First-principles data

The complex formed by fluorine substituting for oxygen and a vacancy on the oxygen sublattice in rutile (TiO2) (net charge +3 e) was studied in r2SCAN, where its q_Bader(Ti) for one atom 3.4 Å from the defect center equals 2.34 e, its O Bader charge averaged over 2 atoms located 3.7 Å from the center of the defect equals -1.17 e, its q_Bader(O) for one atom 4.0 Å from the defect center equals -1.18 e, its q_Bader(O) for one atom 4.4 Å from the defect center equals -1.11 e, its q_Bader(O) for one atom 4.8 Å from the defect center equals -1.14 e and its q_Bader(O) for one atom 5.2 Å from the defect center equals -1.13 e.